First-principles data

CdIn2 in Fm-3m by SevenNet-0 (machine-learned potential) -> shear modulus (Hill average) 5.29 GPa, Young's modulus (Hill average) 15.19 GPa, elastic constant C11 42.73 GPa, elastic constant C12 37.10 GPa, elastic constant C44 8.07 GPa, Poisson's ratio (Hill average) 0.435